Simulation summary

r²SCAN run on ZrOsTe in F-43m finished: G = 73 GPa, modulus of elasticity = 191 GPa